{"compound": "TaN", "space_group": "P-6m2", "system": "WC-type structure, under a constant hydrostatic pressure of 4 GPa, in tension along [2-1-10], other stresses relaxed, stress and strain counted from the hydrostatic state", "method": "r²SCAN", "lowest phonon frequency (over a small supercell's wavevectors without the translations, negative if imaginary, at 20% tensile strain) [THz]": 1.85}
{"compound": "titanium mononitride (TiN)", "space_group": "Fm-3m", "system": "under a constant hydrostatic pressure of 8 GPa, in shear on (110) along [1-10], other stresses relaxed, stress and strain counted from the hydrostatic state", "method": "r²SCAN", "remark": "past the first instability in r2SCAN", "lowest phonon frequency (over a small supercell's wavevectors without the translations, negative if imaginary, at 14% shear strain) [THz]": -1.24, "lowest phonon frequency (over a small supercell's wavevectors without the translations, negative if imaginary, at 17.5% shear strain) [THz]": -6.76}
{"compound": "gallium(III) nitride (GaN)", "space_group": "P63mc", "system": "wurtzite structure, in uniaxial strain normal to (11-20), lateral lattice held", "method": "r²SCAN", "lowest phonon frequency (over a small supercell's wavevectors without the translations, negative if imaginary, at 21% tensile strain) [THz]": 2.30}
{"compound": "ruthenium metal (Ru)", "space_group": "P63/mmc", "system": "in hydrostatic tension", "method": "r²SCAN", "lowest phonon frequency (over a small supercell's wavevectors without the translations, negative if imaginary, at 6% mean linear strain) [THz]": 2.49, "lowest phonon frequency (over a small supercell's wavevectors without the translations, negative if imaginary, at 8% mean linear strain) [THz]": 0.56}
{"compound": "iridium (Ir)", "space_group": "Fm-3m", "system": "in tension along [221], other stresses relaxed", "method": "r²SCAN", "lowest phonon frequency (over a small supercell's wavevectors without the translations, negative if imaginary, at 5% tensile strain) [THz]": 1.92}
{"compound": "germanium (Ge)", "space_group": "Fd-3m", "system": "in biaxial tension in (110), equal strains in the plane, free along its normal", "method": "r²SCAN", "lowest phonon frequency (over a small supercell's wavevectors without the translations, negative if imaginary, at 14% biaxial strain) [THz]": 1.88}
{"compound": "indium(III) phosphide (InP)", "space_group": "F-43m", "system": "in tension along [110], other stresses relaxed", "method": "r²SCAN", "lowest phonon frequency (over a small supercell's wavevectors without the translations, negative if imaginary, at 20% tensile strain) [THz]": 1.48}
{"compound": "copper (Cu)", "space_group": "Fm-3m", "system": "in uniaxial strain normal to (110), lateral lattice held", "method": "r²SCAN", "remark": "past the first instability in r2SCAN", "lowest phonon frequency (over a small supercell's wavevectors without the translations, negative if imaginary, at 15% tensile strain) [THz]": 0.29, "lowest phonon frequency (over a small supercell's wavevectors without the translations, negative if imaginary, at 18% tensile strain) [THz]": -0.86, "lowest phonon frequency (over a small supercell's wavevectors without the translations, negative if imaginary, at 27% tensile strain) [THz]": -1.18}
{"compound": "boron nitride (BN)", "space_group": "F-43m", "system": "in shear on (111) along [11-2], other stresses relaxed", "method": "r²SCAN", "lowest phonon frequency (over a small supercell's wavevectors without the translations, negative if imaginary, at 30.6% shear strain) [THz]": 13.96}
{"compound": "GaAs", "space_group": "F-43m", "system": "in shear on (110) along [001], other stresses relaxed", "method": "r²SCAN", "lowest phonon frequency (over a small supercell's wavevectors without the translations, negative if imaginary, at 28% shear strain) [THz]": 1.64}
{"compound": "aluminum nitride (AlN)", "space_group": "P63mc", "system": "wurtzite structure, in shear on (11-20) along [0001], other stresses relaxed", "method": "r²SCAN", "remark": "past the first instability in r2SCAN", "lowest phonon frequency (over a small supercell's wavevectors without the translations, negative if imaginary, at 28% shear strain) [THz]": 2.98}
{"compound": "aluminum (Al)", "space_group": "Fm-3m", "system": "under a constant hydrostatic pressure of 4 GPa, in tension along [100], other stresses relaxed, stress and strain counted from the hydrostatic state", "method": "r²SCAN", "remark": "past the first instability in r2SCAN", "lowest phonon frequency (over a small supercell's wavevectors without the translations, negative if imaginary, at 20% tensile strain) [THz]": -1.74, "lowest phonon frequency (over a small supercell's wavevectors without the translations, negative if imaginary, at 22.5% tensile strain) [THz]": -2.35, "lowest phonon frequency (over a small supercell's wavevectors without the translations, negative if imaginary, at 25% tensile strain) [THz]": -2.75, "lowest phonon frequency (over a small supercell's wavevectors without the translations, negative if imaginary, at 27.5% tensile strain) [THz]": -3.11}
{"compound": "molybdenum (Mo)", "space_group": "Im-3m", "system": "in shear on (110) along [001], other stresses relaxed", "method": "r²SCAN", "lowest phonon frequency (over a small supercell's wavevectors without the translations, negative if imaginary, at 28% shear strain) [THz]": 2.52}
{"compound": "tantalum metal (Ta)", "space_group": "Im-3m", "system": "in biaxial tension in (111), equal strains in the plane, free along its normal", "method": "r²SCAN", "lowest phonon frequency (over a small supercell's wavevectors without the translations, negative if imaginary, at 4% biaxial strain) [THz]": 0.93, "lowest phonon frequency (over a small supercell's wavevectors without the translations, negative if imaginary, at 6% biaxial strain) [THz]": 0.20}
{"compound": "NiAl", "space_group": "Pm-3m", "system": "in tension along [100], other stresses relaxed", "method": "r²SCAN", "remark": "past the first instability in r2SCAN", "lowest phonon frequency (over a small supercell's wavevectors without the translations, negative if imaginary, at 40% tensile strain) [THz]": -1.03, "lowest phonon frequency (over a small supercell's wavevectors without the translations, negative if imaginary, at 42.5% tensile strain) [THz]": -2.02, "lowest phonon frequency (over a small supercell's wavevectors without the translations, negative if imaginary, at 47.5% tensile strain) [THz]": -3.19, "lowest phonon frequency (over a small supercell's wavevectors without the translations, negative if imaginary, at 52.5% tensile strain) [THz]": -4.71}
{"compound": "hafnia (HfO2)", "space_group": "P21/c", "system": "baddeleyite structure, axes a < b < c, β = 100°, in shear on (101) along [010], other stresses relaxed", "method": "r²SCAN", "lowest phonon frequency (of the zone-centre optical modes, negative if imaginary, at 15.8% shear strain) [THz]": 2.11}